## AuCu2SiS4 (#121)
r2SCAN meta-GGA results
mean density of states in a window of roughly ±0.2 eV centred on EF: 0.663 states/eV per atom

## Na3MoO3F3 (#146), V_{F}[0], 30 atoms per supercell
r2SCAN+rVV10 results
M_tot per cell: 1 Bohr magnetons

## Pb5SSe2Te2 (#44), (100) face, 8.8 Å thick film
DFT (PBEsol) results
calculated direct band gap: 0.585 eV

## In8Ge2Sb4SeS (Amm2)
r2SCAN+D3(BJ)-ATM results
calculated energy band gap: 0.0 eV

## YHOSe (P21/m), (010) surface, 13.8 Å film
r2SCAN+D3(BJ) results
surface energy per unit area: 0.9 J m⁻²

## TiAl3-type Pd3In (I4/mmm), Pt substituting for In, 1 in 8
HSE06 hybrid DFT results
substitution energy E_sub: 2.4 eV

## BaGa4 (#139)
HSE06 hybrid DFT results
mean density of states in a window of roughly ±0.2 eV centred on EF: 0.218 states/eV per atom

## MgScGa (Pnma), (100) surface, 13.0 Å film
TM results
work function Φ: 2.9 eV

## SmAgPb (#186), (10-10) face, 4.2 Å thick film
PBEsol+SOC results
work function Φ: 3.9 eV

## Ti2Ta3NbMo10 (#47)
MACE-MPA-0 (machine-learned potential) results
shear modulus (VRH average): 77.41 GPa
Young's modulus (Voigt–Reuss–Hill average): 210.3 GPa
highest zone-center phonon frequency of the computed cell: 249.6 1/cm
energy relative to the composition-weighted average of TiTa2Mo5 and TiNb2Mo5 in their I4/mmm forms: 0.528 meV per atom
ν_VRH: 0.358
polycrystalline P-wave velocity: 5.720 km s⁻¹

## AgIBr2 (#12), (100) face, 11.0 Å thick film
PBEsol+D3(BJ) results
calculated energy band gap: 0.3 eV

## CaCo2B2N (#139)
r2SCAN+rVV10 results
net magnetic moment μ: 0.2 μB per atom

## Hg5SeTe4 (#82), (100) face, 20.3 Å thick film
r2SCAN meta-GGA results
surface energy per unit area: 0.2 J m⁻²

## Mn2CuGe (#123), Mn_{Ge}[0], 32-atom cell, μi = μi(pure element)
PET-OMat-S (machine-learned potential) results
E_form: 1.1 eV

## W (Pm-3n), Ni substituting for W (12-fold site), 1 in 32
MS2 results
remark: doubtful: it includes the strain energy of another functional's geometry
substitution energy E_sub: 0.4 eV

## Ca2LaCu (#99), (110) face, 10.2 Å thick film
HSE06 hybrid DFT results
remark: doubtful: it includes the strain energy of another functional's geometry
surface energy per unit area: 0.6 J m⁻²

## Ba2CdS3 (Pnma), Sc substituting for Ba (10-fold site), 1 in 16
HSE06 hybrid DFT results
calculated largest gap near EF: 2.884 eV
calculated energy of the lowest unoccupied state relative to the highest occupied state: 0.000 eV

## CaCu2AsSb (#156)
DFT (PBEsol) results
volume: 20 Å^3/atom

## Ti4RuFe3 (#123)
HSE06 hybrid DFT results
calculated energy band gap: 0.0 eV

## Ti4AlSnC2 (#187), Ti_{Sn}[0], 32-atom cell, μi = μi(pure element)
MACE-MPA-0 (machine-learned potential) results
E_form: 0.7 eV

## TaNbW2Se8 (P3m1), neutral W vacancy (site 1 of 2), 36-atom cell
r2SCAN+rVV10 results
mean density of states in a window of roughly ±0.4 eV centred on EF: 0.582 states/eV per atom

## KAs2 (#12)
r2SCAN+D3(BJ)-ATM results
hole eff. mass (directional harmonic avg.): 0.535 m_0

## Ba2SnBi2 (#127), V_{Ba}[0], 30-atom cell, μi = μi(pure element)
PET-OMAD-S (machine-learned potential) results
E_form: 2.5 eV

## ZrNi2Ge3 (#139), (001) face, 11.9 Å thick film
DFT (PBEsol) results
work function Φ: 5.2 eV